DFT results

bixbyite Y2O3, Y vacancy defect (Vac_{Y}), 6-fold O-coordinated Y site, mean distance 2.28 Å, total magnetic moment 0 μB for q = -1 and 1 μB for q = -2, metastable configuration for q = -2 / HSE (remark: one charge is never the lowest (negative U)) / ΔQ in the one-dimensional configuration coordinate diagram (-1/-2): 6.60 amu^½ Å / max. atomic displacement, -1/-2: 1.00 Å
Ga on Hf's site near the interface of amorphous HfO2 on amorphous InGa3Zn2O8, 0.8 Å into the amorphous HfO2 from interface 2, at a site bonded to 6 O / HSE (remark: one site in one model; a metastable level; involves a charge at which the stack's own anions bond to each other; this method missed its lab check; includes rebonding) / ΔQ = (Σ mi ΔR_i²)^½ between charge states +1 and 0: 9.3 amu^½ Å
AlN, Pt-for-Al substitution (Pt_{Al}), spin magnetic moments of 1 and 0 μB in charge states -2 and -3, respectively / r²SCAN / ΔQ in the one-dimensional configuration coordinate diagram (-2/-3): 5.18 amu^½ Å / max. atomic displacement, -2/-3: 0.34 Å
rutile (TiO2), Ir-for-Ti substitution (Ir_{Ti}), spin magnetic moments of 2 and 1 μB in charge states +1 and 0, respectively / HSE (remark: depends on the cell's size) / ΔQ in the one-dimensional configuration coordinate diagram (+1/0): 2.68 amu^½ Å / max. atomic displacement, +1/0: 0.09 Å
rhombohedral perovskite LaAlO3, Sr-for-La substitution (Sr_{La}), spin magnetic moments of 2 and 1 μB in charge states +1 and 0, respectively / DD-r2SCAN / ΔQ in the one-dimensional configuration coordinate diagram (+1/0): 2.61 amu^½ Å / max. atomic displacement, +1/0: 0.10 Å
interstitial H near the Al2O3/In-terminated InP(001) interface, 0.7 Å into the amorphous Al2O3 from interface 2, the lower cation-terminated (001) face of InP against Al2O3, bonded to 1 O at charge +1, bonded to 1 In at charge -1 / HSE (remark: one site in one model; one charge is only metastable; includes a wider rearrangement of the stack; its depth differs with its charge; this method missed its lab check; includes rebonding) / ΔQ = (Σ mi ΔR_i²)^½ between charge states +1 and -1: 18.3 amu^½ Å
an O vacancy near the interface of amorphous SiO2 on monolayer MoS2, 6.1 Å into the amorphous SiO2 from interface 1, at a site bonded to 2 Si / HSE06+D3(BJ) (remark: one site in one model; a metastable level; this method missed its lab check; includes rebonding) / ΔQ = (Σ mi ΔR_i²)^½ between charge states +1 and 0: 26.2 amu^½ Å
A-type La2O3, Si-for-La substitution (Si_{La}), μ_tot(q = 0) = 1 μB, μ_tot(q = -1) = 0 μB, q = -1 in a metastable atomic configuration / HSE (remark: one charge is never the lowest (negative U); depends on the cell's size) / ΔQ in the one-dimensional configuration coordinate diagram (0/-1): 2.45 amu^½ Å / max. atomic displacement, 0/-1: 0.08 Å
alpha-quartz SiO2 [P3221], Mg on Si's site next to a vacancy of O, net spin 0 μB at charge +2 and 1 μB at charge +1, in a metastable form at charge +1 / r²SCAN (remark: it has rearranged away from the named sites; an unsure charge correction) / ΔQ in the one-dimensional configuration coordinate diagram (+2/+1): 9.39 amu^½ Å / max. atomic displacement, +2/+1: 1.13 Å
alpha-Al2O3 [R-3c, #167], C-for-Al substitution (C_{Al}), spin magnetic moments of 1 and 0 μB in charge states +2 and +1, respectively / DD-r2SCAN / ΔQ in the one-dimensional configuration coordinate diagram (+2/+1): 1.66 amu^½ Å / max. atomic displacement, +2/+1: 0.18 Å
m-HfO2, oxygen–hafnium divacancy (Vac_{O}–Vac_{Hf}), 3-fold Hf-coordinated O site, mean distance 2.08 Å, total magnetic moment 0 μB for q = 0 and 1 μB for q = -1, metastable configuration for q = 0 / DD-r2SCAN (remark: one charge is never the lowest (negative U)) / ΔQ in the one-dimensional configuration coordinate diagram (0/-1): 5.84 amu^½ Å / max. atomic displacement, 0/-1: 0.97 Å
silicon monovacancy near the interface of Si2N2O with the (001) face of silicon, 5.2 Å into the Si from interface 1, at a site bonded to 4 Si / HSE (remark: one site in one model; one charge is only metastable; this method missed its lab check; includes rebonding) / ΔQ = (Σ mi ΔR_i²)^½ between charge states +2 and 0: 10.7 amu^½ Å
MgO, Mg vacancy defect (Vac_{Mg}), spin magnetic moments of 3 and 2 μB in charge states +1 and 0, respectively / HISS / ΔQ in the one-dimensional configuration coordinate diagram (+1/0): 1.61 amu^½ Å / max. atomic displacement, +1/0: 0.15 Å
monoclinic ZrO2, Sb-for-Zr substitution (Sb_{Zr}), spin magnetic moments of 0 and 1 μB in charge states +1 and 0, respectively / DD-r2SCAN (remark: one charge is never the lowest (negative U)) / ΔQ in the one-dimensional configuration coordinate diagram (+1/0): 2.62 amu^½ Å / max. atomic displacement, +1/0: 0.32 Å
beta-Si3N4 [P6_3/m, #176], interstitial H next to a C-for-N substitution (H_{i}–C_{N}), 3-fold Si-coordinated N site, mean distance 1.74 Å, total magnetic moment 1 μB for q = -1 and 0 μB for q = -2, metastable configuration for q = -2 / HISS (remark: one charge is never the lowest (negative U); the pair isn't bound at some charges) / ΔQ in the one-dimensional configuration coordinate diagram (-1/-2): 2.55 amu^½ Å / max. atomic displacement, -1/-2: 0.27 Å
4H-SiC [P6_3mc, #186], interstitial Ru (Ru_{i}), spin magnetic moments of 0 and 1 μB in charge states 0 and -1, respectively / HSE (remark: one charge is never the lowest (negative U)) / ΔQ in the one-dimensional configuration coordinate diagram (0/-1): 3.39 amu^½ Å / max. atomic displacement, 0/-1: 0.39 Å
wurtzite GaN [P63mc], Mn on Ga's site next to Sn on Ga's site, net spin 3 μB at charge +2 and 4 μB at charge +1 / HISS (remark: the pair isn't bound at some charges) / ΔQ in the one-dimensional configuration coordinate diagram (+2/+1): 1.42 amu^½ Å / max. atomic displacement, +2/+1: 0.14 Å
interstitial O near the interface of Al2SiO5 on GaN(0001), 1.3 Å into the GaN from interface 2, the N face, (000-1), of GaN against Al2SiO5, bonded to 4 Ga at charge +2, bonded to 3 Ga at charge -2 / HSE (remark: one site in one model; includes a wider rearrangement of the stack; this method missed its lab check; includes rebonding) / ΔQ = (Σ mi ΔR_i²)^½ between charge states 0 and -2: 8.8 amu^½ Å
rutile GeO2 [P4_2/mnm, #136], Ni-for-Ge substitution (Ni_{Ge}), spin magnetic moments of 1 and 2 μB in charge states -1 and -2, respectively / HSE / ΔQ in the one-dimensional configuration coordinate diagram (-1/-2): 1.18 amu^½ Å / max. atomic displacement, -1/-2: 0.11 Å
interstitial H near the interface of Al2O3 on cation-terminated In0.5Ga0.5As(001), 0.1 Å into the amorphous Al2O3 from interface 1, the upper cation-terminated (001) face of In0.5Ga0.5As against Al2O3, bonded to 1 O at charge +1, bonded to 1 O at charge -1 / HSE (remark: one site in one model; one charge is only metastable; the H stays a proton, with its electrons on the stack's own atoms; this method missed its lab check; includes rebonding) / ΔQ = (Σ mi ΔR_i²)^½ between charge states +1 and -1: 17.4 amu^½ Å
GaAs, Mo-for-Ga substitution (Mo_{Ga}), spin magnetic moments of 2 and 1 μB in charge states +1 and 0, respectively / HSE (remark: the spin is unsure) / ΔQ in the one-dimensional configuration coordinate diagram (+1/0): 1.10 amu^½ Å / max. atomic displacement, +1/0: 0.04 Å
C on Si's site near the interface of nitrided SiO2 on the polar faces of 4H-SiC, 0.9 Å into the amorphous SiO2 from interface 2, the C face, (000-1), of 4H-SiC against nitrided SiO2, at a site bonded to 1 C + 3 O / HSE (remark: one site in one model; one charge is only metastable; includes a wider rearrangement of the stack; not converged with the cell's size; this method missed its lab check; includes rebonding) / ΔQ = (Σ mi ΔR_i²)^½ between charge states +2 and 0: 16.4 amu^½ Å
Si, interstitial Cu next to substitutional Zn (Cu_{i}–Zn_{Si}), spin magnetic moments of 2 and 1 μB in charge states +1 and 0, respectively / DD-r2SCAN (remark: the spin is unsure) / ΔQ in the one-dimensional configuration coordinate diagram (+1/0): 1.35 amu^½ Å / max. atomic displacement, +1/0: 0.10 Å
β-Ga2O3 [C2/m, #12], S-for-O substitution (S_{O}), O site, CN = 3 (Ga), d_avg = 1.91 Å, M = 0 μB (q = +2), 1 μB (q = +1) / HSE (remark: one charge is never the lowest (negative U)) / ΔQ in the one-dimensional configuration coordinate diagram (+2/+1): 4.49 amu^½ Å / max. atomic displacement, +2/+1: 0.69 Å
diamond (C), Be-vacancy complex (Vac_{C}–Be_{C}), spin magnetic moments of 1 and 2 μB in charge states -1 and -2, respectively / r²SCAN / ΔQ in the one-dimensional configuration coordinate diagram (-1/-2): 0.55 amu^½ Å / max. atomic displacement, -1/-2: 0.16 Å
cassiterite (SnO2), Fe-for-Sn substitution (Fe_{Sn}), spin magnetic moments of 3 and 4 μB in charge states +1 and 0, respectively / HSE / ΔQ in the one-dimensional configuration coordinate diagram (+1/0): 1.45 amu^½ Å / max. atomic displacement, +1/0: 0.14 Å
zinc-blende ZnS [F-43m], Pb on Zn's site, net spin 1 μB at charge +1 and 0 μB at charge 0 / DD-r2SCAN / ΔQ in the one-dimensional configuration coordinate diagram (+1/0): 1.81 amu^½ Å / max. atomic displacement, +1/0: 0.12 Å
zircon-type HfSiO4, Fe-for-Hf substitution (Fe_{Hf}), spin magnetic moments of 6 and 5 μB in charge states 0 and -1, respectively / HSE (remark: the spin is unsure) / ΔQ in the one-dimensional configuration coordinate diagram (0/-1): 3.11 amu^½ Å / max. atomic displacement, 0/-1: 0.28 Å
extra H atom at an interstitial site near the amorphous HfO2/amorphous In2O3 interface, 3.4 Å from interface 1 in a-HfO2, bonded to 1 O for q = +1 and to 2 Hf for q = -1 / HSE (remark: one site in one model; a metastable level; not converged with the cell's size; its depth differs with its charge; this method missed its lab check; includes rebonding) / ΔQ = (Σ mi ΔR_i²)^½ between charge states 0 and -1: 23.7 amu^½ Å
HfZrO4 [Pc], Y on Zr's site, net spin 2 μB at charge +1 and 1 μB at charge 0 / HSE (remark: the same atoms are lower as another defect) / ΔQ in the one-dimensional configuration coordinate diagram (+1/0): 2.82 amu^½ Å / max. atomic displacement, +1/0: 0.18 Å
substitutional N on an O site near the amorphous Al2O3/amorphous In3GaZn2O8 interface, site in the amorphous In3GaZn2O8 film, 0.1 Å off interface 1, bonds to 1 aluminum, 1 gallium and 1 indium / HSE (remark: one site in one model; a metastable level; the glass itself may hold the carrier; this method missed its lab check; includes rebonding) / ΔQ = (Σ mi ΔR_i²)^½ between charge states 0 and -1: 16.6 amu^½ Å
zincblende SiGe [F-43m, #216], interstitial O next to a Si vacancy defect (O_{i}–Vac_{Si}), atomically ordered alloy, net magnetization 0 μB/cell (q = 0), 1 μB/cell (q = -1) / HISS (remark: the same atoms are lower as another defect) / ΔQ in the one-dimensional configuration coordinate diagram (0/-1): 2.47 amu^½ Å / max. atomic displacement, 0/-1: 0.13 Å